{"compound": "Rb2LiScF6:Cr³⁺ at 1 GPa", "method": "VASP and PySCF (embedded CASSCF)", "⁴A_2 → ⁴T_2 absorption energy [eV]": 1.749, "Stokes shift of the ⁴T_2 band [eV]": 0.342, "luminescence energy [eV]": 1.408}
{"compound": "Mn⁴⁺-activated Rb2SiF6 under a pressure of 6 GPa", "method": "embedded-cluster CASCI(3,5) on r2SCAN orbitals", "⁴A_2 → ⁴T_2 absorption energy [eV]": 2.486, "Stokes shift of the ⁴T_2 band [eV]": 0.385, "luminescence energy [eV]": 1.820}
{"compound": "K2SiF6:Mn⁴⁺", "method": "VASP and PySCF (embedded CASSCF)", "⁴A_2 → ⁴T_2 absorption energy [eV]": 2.656, "Stokes shift of the ⁴T_2 band [eV]": 0.371, "luminescence energy [eV]": 2.285}